{"compound": "dissociation of an isolated GeH2(OH2) molecule into GeH(OH2) and H⁻ upon capture of a free electron", "method": "ωB97M-V//ωB97X-D3(BJ)", "remark": "not checked against measurements", "thermochemical onset at 0 K [eV]": 2.22}
{"compound": "single molybdenum adatom on the (0001) surface of ruthenium whose outermost layer is 25 at.% molybdenum", "method": "RPBE", "remark": "not checked against measurements; the added element's arrangement is assumed", "lowest hopping diffusion barrier [eV]": 0.894}